Relaxed structures from a DFT study of an O vacancy near the interface of Al2O3 on In-terminated InP(001)

They can include metastable forms and reference structures, such as a clean host or a free molecule. Learned potentials proposed many of the starting structures, and made any amorphous part.

A periodic cell (Al116H4In112O195P96, charge +1, net moment 1 μB), relaxed in HSE06:
523
Lattice="11.8136 11.8136 0 -11.8136 11.8136 0 0.3338 0.4991 31.6408" pbc="T T T"
In -5.425 5.698 0.007
In -0.007 18.029 0.045
O -3.931 10.834 0.116
O 7.926 10.776 0.103
In 0.489 11.907 0.122
In -11.307 11.998 0.096
In -2.846 3.095 0.176
In 2.738 3.366 0.233
In -0.342 6.331 0.17
In -2.814 14.913 0.162
In 2.815 15.036 0.279
In -5.728 11.86 0.446
In 6.104 11.792 0.487
In 9.051 9.127 0.794
In -2.912 9.224 0.928
In -8.881 9.109 1
In 2.935 9.08 1.012
P 4.529 4.773 1.552
P -1.428 16.516 1.616
P 4.533 16.52 1.588
P -1.532 4.672 1.709
P 7.396 7.475 1.727
P -4.378 13.609 1.702
P 7.444 13.559 1.714
P 1.55 1.751 1.829
P -4.522 7.475 1.766
P 10.671 10.711 1.831
P 1.557 13.48 1.847
P 1.35 7.413 1.855
P -1.19 10.755 1.892
P 1.407 19.23 1.882
P -7.256 10.649 2.043
P 4.566 10.597 2.069
In -5.9 15.102 3.14
In 0.004 3.216 3.198
In 3.065 6.076 3.223
In -2.844 12.135 3.22
In 8.997 12.066 3.187
In 0.03 15.024 3.16
In 5.928 15.05 3.169
In -2.891 17.892 3.216
In 3.1 17.88 3.244
In -2.981 6.099 3.263
In 6.039 8.958 3.349
In 0.046 9.1 3.34
In 0.077 20.911 3.344
In -5.835 8.999 3.371
In 2.994 12.113 3.413
In -8.828 12.164 3.38
P -1.435 1.75 4.73
P -4.421 4.63 4.75
P 1.548 4.63 4.694
P -1.461 7.579 4.727
P -4.309 10.577 4.688
P 7.524 10.552 4.686
P -7.263 13.61 4.738
P -1.421 13.605 4.737
P 1.562 16.429 4.686
P -4.388 16.467 4.709
P -1.43 19.387 4.722
P -7.367 7.585 4.796
P 4.457 7.578 4.764
P 1.56 10.543 4.809
P -10.24 10.573 4.793
P 4.552 13.573 4.758
In 0.045 0.254 6.198
In -2.914 3.183 6.222
In 3.014 3.197 6.219
In -5.853 6.121 6.241
In 0.074 6.126 6.174
In 5.976 6.12 6.215
In -2.886 9.096 6.209
In 8.946 9.079 6.209
In 6.019 12.022 6.176
In -5.81 12.051 6.171
In 0.041 12.071 6.192
In -2.912 15.023 6.22
In 3.017 14.997 6.222
In 0.095 17.93 6.172
In -8.795 9.101 6.273
In 3.032 9.083 6.267
P 1.539 1.712 7.681
P -1.411 4.663 7.67
P 4.49 4.663 7.694
P -4.373 7.626 7.683
P 1.528 7.6 7.69
P 7.445 7.621 7.678
P -7.292 10.593 7.685
P -1.416 10.577 7.676
P 4.526 10.578 7.686
P 10.404 10.57 7.679
P -4.364 13.52 7.69
P 1.537 13.519 7.684
P 7.45 13.503 7.698
P -1.404 16.487 7.674
P 4.479 16.468 7.707
P 1.527 19.417 7.694
In -2.88 6.149 9.144
In 0.05 9.093 9.15
In -2.877 17.966 9.148
In 0.057 3.185 9.156
In 3.014 6.134 9.162
In -5.844 9.098 9.168
In 5.976 9.089 9.17
In -2.886 12.043 9.164
In 3.019 12.043 9.153
In 8.933 12.033 9.17
In -8.797 12.05 9.156
In -5.845 15 9.161
In 0.058 14.998 9.156
In 5.968 14.992 9.162
In 3.01 17.95 9.168
In 0.051 20.904 9.159
P -1.403 1.7 10.642
P -4.361 4.676 10.619
P 1.518 4.681 10.633
P -7.312 7.598 10.637
P -1.409 7.611 10.64
P 4.503 7.594 10.637
P -10.295 10.579 10.626
P -4.363 10.566 10.641
P 1.517 10.577 10.624
P 7.453 10.559 10.645
P -7.329 13.534 10.633
P -1.405 13.516 10.641
P 4.483 13.528 10.634
P -4.359 16.493 10.62
P 1.515 16.495 10.636
P -1.41 19.426 10.648
In -2.876 3.208 12.084
In 2.995 3.203 12.087
In -5.82 6.14 12.13
In 0.056 6.141 12.142
In 5.996 6.14 12.133
In -2.898 9.073 12.108
In 2.975 9.059 12.056
In 8.917 9.072 12.117
In 0.053 12.037 12.143
In 11.868 12.036 12.147
In -5.825 12.075 12.093
In 5.989 12.071 12.094
In -2.875 15.025 12.086
In 2.994 15.016 12.085
In 0.056 17.954 12.147
In 2.974 20.874 12.059
P -7.346 10.544 13.468
P 4.468 10.543 13.467
P 1.509 1.772 13.585
P -1.411 4.645 13.618
P 4.49 4.649 13.574
P -4.316 7.582 13.633
P 1.523 7.637 13.618
P 7.498 7.582 13.639
P -1.459 10.55 13.604
P 10.357 10.55 13.611
P -4.35 13.577 13.557
P 1.507 13.586 13.584
P 7.463 13.575 13.559
P -1.412 16.46 13.622
P 4.489 16.463 13.573
P 1.523 19.451 13.622
In -8.776 12.053 14.909
In 3.036 12.053 14.905
In 3.007 6.11 15.033
In -5.829 9.163 14.953
In 5.984 9.164 14.956
In -2.905 12.097 15.048
In 3.006 17.923 15.036
In -0.042 9.035 15.104
In 8.91 12.097 15.053
In -5.865 14.987 15.062
In 5.946 14.984 15.061
In -0.039 20.849 15.112
In 0.029 3.192 15.154
In -2.856 6.073 15.156
In 0.028 15.005 15.155
In -2.852 17.889 15.164
P 4.604 7.581 16.43
P 1.407 10.742 16.371
P -7.169 13.283 16.448
P 4.64 13.282 16.448
P 4.604 19.395 16.432
P 1.411 22.556 16.38
P -4.546 10.766 16.456
P 7.269 10.764 16.459
P 1.563 4.692 16.579
P -1.422 13.465 16.629
P 10.396 13.463 16.633
P -4.385 16.392 16.628
P 7.429 16.388 16.626
P 1.563 16.503 16.584
P -1.322 7.452 16.72
P -1.316 19.267 16.73
In 2.953 9.103 17.436
In 2.96 20.919 17.445
In -3.016 9.107 17.52
In 8.801 9.108 17.527
In -8.776 14.74 17.646
In 3.031 14.732 17.652
In -5.502 6.424 17.954
In 6.312 6.43 17.955
In -2.995 14.785 18.148
In 8.82 14.782 18.147
In 0.304 0.447 18.163
In 0.299 12.26 18.154
In 0.463 6.157 18.437
O 1.477 7.941 18.358
In 0.476 17.967 18.449
O 1.491 19.751 18.373
In 6.031 12.149 18.454
In -5.78 12.152 18.455
O -4.53 8.096 18.589
O 7.285 8.1 18.596
O 1.491 2.029 18.772
O 1.48 13.842 18.781
O -4.066 13.212 19.147
O 7.748 13.207 19.145
O -7.408 15.119 19.157
O 4.397 15.113 19.165
H -2.237 4.019 19.29
O -9.127 10.119 19.314
O 2.679 10.117 19.3
O -3.206 10.217 19.34
H -2.232 15.832 19.289
O 8.614 10.217 19.35
O 3.336 5.974 19.67
Al 1.297 8.989 19.74
O 3.316 17.773 19.686
O -6.189 10.244 19.811
O 5.624 10.242 19.814
O -7.504 12.479 19.766
O 4.303 12.475 19.759
Al 1.31 20.803 19.752
O 0.658 4.588 19.895
Al -4.691 9.28 19.907
Al 7.125 9.282 19.915
O 0.646 16.398 19.911
Al 4.555 4.811 19.998
O -0.402 9.345 20.006
Al 4.544 16.617 20.005
O -5.784 17.628 19.955
O 6.012 17.629 19.955
O -0.391 21.154 20.009
O -0.326 11.791 20.069
O 11.499 11.786 20.08
Al 1.089 2.914 20.229
Al 1.078 14.723 20.241
Al -1.744 10.64 20.315
Al 10.082 10.638 20.319
Al -7.847 10.83 20.329
Al 3.958 10.825 20.319
O -0.134 6.933 20.614
O -0.122 18.745 20.627
Al -7.464 14.039 20.74
Al 4.339 14.028 20.744
O -0.431 2.453 21.006
Al -3.888 13.231 20.957
Al 7.926 13.222 20.954
O -0.441 14.274 21.033
Al 3.034 6.791 21.139
O 2.222 8.313 21.1
O -5.595 13.993 21.128
O 6.211 13.981 21.127
O 2.236 20.126 21.116
O 2.556 2.918 21.227
O 2.548 14.729 21.235
Al 3.025 18.593 21.153
O 9.494 12.248 21.338
O -2.33 12.25 21.33
Al 0.392 5.485 21.378
O -4.703 8.216 21.374
O 7.124 8.215 21.385
Al 0.385 17.294 21.396
Al -5.666 6.701 21.524
Al 6.152 6.7 21.524
Al -0.886 8.324 21.491
Al -0.872 20.138 21.496
O -2.29 9.521 21.589
O -7.105 15.82 21.586
O 4.703 15.814 21.595
O -2.275 21.332 21.593
O -3.316 14.868 21.708
O 8.494 14.86 21.694
Al -0.483 12.586 21.772
Al 11.339 12.595 21.787
O -8.664 10.637 22.006
O 3.135 10.638 21.981
Al -1.592 3.24 22.124
O 2.054 5.633 22.128
O 4.491 6.895 22.127
O 7.267 11.956 22.146
Al -5.156 15.481 22.125
Al 6.652 15.474 22.116
O 4.485 18.7 22.142
O -4.549 11.964 22.151
Al -1.595 15.062 22.16
O 2.048 17.44 22.15
O -7.571 12.985 22.343
O 4.232 12.973 22.345
O -0.937 4.873 22.392
O -0.928 16.697 22.437
O 1.186 12.704 22.548
O 6.87 17.241 22.539
Al 3.016 4.066 22.583
O -2.002 7.372 22.629
Al 2.108 9.246 22.619
O -10.612 12.7 22.554
Al 3.007 15.866 22.594
O -4.94 17.248 22.55
Al 2.121 21.055 22.636
Al -3.391 8.556 22.668
O 0.29 9.035 22.683
O -1.974 19.192 22.65
Al -3.371 20.365 22.669
O 0.305 20.852 22.684
Al -5.9 12.888 22.817
Al 5.909 12.88 22.805
Al -2.907 11.519 23.009
Al 8.914 11.519 23.007
Al -8.987 12.143 22.987
Al 2.805 12.125 22.986
O 10.809 11.449 23.213
O -1.013 11.454 23.193
O -0.884 2.295 23.449
O -0.896 14.128 23.49
Al -1.616 6.006 23.635
O -5.359 14.489 23.577
O 6.445 14.487 23.57
Al -1.62 17.835 23.68
O 1.566 3.711 23.764
O 2.839 8.093 23.776
O -3.32 9.972 23.842
O 8.52 9.968 23.848
O 1.558 15.512 23.787
O 2.815 19.87 23.804
O 4.095 4.745 23.865
O 4.081 16.55 23.882
Al 0.98 2.029 23.952
Al 3.768 6.555 23.953
O -4.269 7.702 24.018
Al -0.102 10.207 23.972
Al 0.96 13.826 23.961
Al 3.78 18.355 23.95
O -4.222 19.507 24.037
Al -0.087 22.012 23.976
Al -4.613 6.003 24.227
O 1.725 10.313 24.229
O -3.043 12.914 24.172
O 8.776 12.927 24.153
Al -4.64 17.821 24.245
O 1.73 22.095 24.264
O -2.936 5.186 24.441
O -9.071 13.02 24.55
O 2.726 13.017 24.542
O -2.941 17.001 24.465
O -0.161 6.348 24.6
O 6.101 12.248 24.581
O -5.723 12.252 24.6
O -0.162 18.16 24.673
O 5.264 6.85 24.84
Al 7.274 13.55 24.786
Al -4.543 13.55 24.803
Al 1.126 5.096 24.858
Al 1.1 16.882 24.876
O 5.226 18.673 24.877
Al -1.595 13.461 25.128
Al 10.232 13.47 25.099
Al 2.333 8.952 25.238
Al -3.689 8.964 25.281
Al 8.136 8.952 25.271
Al 2.352 20.747 25.256
O 0.201 1.442 25.42
O 2.558 5.95 25.376
O -0.884 9.566 25.415
O 0.188 13.229 25.432
Al 4.989 16.349 25.381
Al -6.841 16.383 25.384
O -5.097 16.591 25.436
O 6.72 16.586 25.406
O 2.535 17.717 25.426
O -0.809 21.354 25.445
O -5.495 9.581 25.594
O 6.318 9.574 25.57
O -2.441 7.592 25.763
O -2.374 19.384 25.795
Al -3.363 4.136 25.905
Al -0.519 7.762 25.872
Al -3.37 15.954 25.926
Al -0.491 19.571 25.938
O -1.671 3.33 25.984
Al -6.455 8.184 26.044
Al 5.336 8.184 26.013
O -1.674 15.139 26.026
Al -5.78 11.259 26.079
Al 6.038 11.252 26.05
Al -8.17 13.225 26.07
Al 3.633 13.183 26.058
O -7.267 14.802 26.13
O 4.535 14.768 26.126
O -4.054 14.318 26.248
O 7.754 14.318 26.236
O 0.984 4.292 26.447
O 1.179 8.312 26.375
O 3.664 8.742 26.352
O -8.113 8.854 26.37
O -2.139 12.289 26.517
O 9.674 12.294 26.484
O 0.949 16.079 26.476
O 1.261 20.067 26.491
O 4.523 11.801 26.728
O -7.279 11.852 26.774
O -3.29 9.727 26.896
O 8.541 9.74 26.857
Al -1.608 10.521 26.892
Al 10.227 10.556 26.862
Al 0.716 1.007 27.006
O 4.451 5.352 27.002
Al 0.697 12.778 27.012
O 4.446 17.107 27.006
Al 2.563 5.103 27.132
Al 2.594 16.804 27.078
Al -0.453 3.611 27.242
O -0.784 6.549 27.208
Al -2.545 6.657 27.25
O 6.476 7.512 27.241
O -5.38 7.441 27.276
O 0.188 11.17 27.262
O 2.341 13.233 27.309
O -9.459 13.274 27.324
Al -0.478 15.391 27.302
Al -2.493 18.466 27.285
O 0.193 23.025 27.251
O -3.227 5.061 27.442
O -4.915 12.089 27.437
O 6.898 12.078 27.418
O -0.714 18.435 27.365
O -3.191 16.883 27.466
Al -3.434 13.121 27.612
Al 8.375 13.119 27.581
Al 2.536 8.088 27.741
Al 2.593 20.176 27.774
Al 4.772 15.406 27.892
Al -7.044 15.499 27.882
O -0.319 2.019 28.047
O 1.868 6.434 28.101
Al 7.491 8.917 28.148
O -0.307 13.803 28.083
Al 5.493 6.36 28.264
Al -4.235 8.875 28.254
Al 5.461 18.091 28.258
O 3.032 3.824 28.362
O -1.067 9.429 28.423
O 3.028 15.594 28.367
O -1.053 21.303 28.407
O 4.086 7.546 28.549
Al 5.343 12.09 28.542
Al 0.459 17.889 28.534
Al 0.219 6.151 28.563
O -5.832 9.621 28.627
O 5.923 9.758 28.555
Al -6.454 12.233 28.55
O 4.831 13.833 28.609
O -6.944 13.946 28.63
O 6.107 16.403 28.628
O -5.7 16.49 28.641
O 3.925 19.3 28.555
O -3.067 19.355 28.626
O -3.057 7.483 28.666
O 8.537 14.505 28.744
O -0.18 4.449 28.82
Al 0.352 10.352 28.786
O -3.318 14.517 28.758
O 1.999 21.538 28.824
Al 0.353 22.257 28.804
O 1.94 9.51 28.864
Al 3.031 13.667 28.946
Al -3.984 16.09 28.927
Al 7.839 16.07 28.912
O -0.155 16.258 28.881
O 9.192 12.162 29.041
Al -8.775 13.795 28.952
O -2.628 12.159 29.068
O 3.643 11.9 29.33
O -8.127 12.037 29.383
Al 10.622 13.099 29.429
Al 5.099 8.582 29.549
Al -1.158 13.017 29.458
Al -6.768 8.504 29.558
Al -2.061 20.446 29.561
Al -1.872 8.411 29.675
O -3.407 9.563 29.741
O 8.287 9.633 29.658
O -0.401 7.117 29.816
O 0.77 18.991 29.771
O -5.887 7.015 29.936
O 6.089 7.152 29.914
O -0.048 11.683 29.933
O -0.074 23.573 29.936
Al 2.963 10.479 29.985
Al -8.795 10.606 30.01
Al -3.795 11.23 30.005
Al 8.003 11.303 29.999
O -5.393 12.039 30.033
O 1.694 2.186 30.141
O 6.403 12.056 30.059
O 1.721 13.911 30.147
Al 0.536 3.531 30.186
Al 0.576 15.26 30.211
O -3.751 4.833 30.623
O -3.724 16.668 30.626
O -0.945 2.539 30.734
O -7.713 9.385 30.699
O 4.124 9.364 30.726
O -0.92 14.295 30.744
H -7.594 14.896 30.824
H 4.296 14.774 30.858
O -1.41 20.136 31.137
O 1.254 4.774 31.203
O 1.334 16.451 31.258
O -1.489 8.464 31.42
O 2.091 10.818 31.459
O -9.703 10.898 31.466
In -5.048 18.061 31.628
